{"formula": "cubic Cs2NaGaF6", "sg": "Fm-3m", "xc": "PBEsol", "mass density [g/cc]": 4.83}
{"formula": "trigonal IrTeBr", "sg": "P-3m1", "xc": "r2SCAN", "total magnetic moment per atom [Bohr magnetons per atom]": 0.00}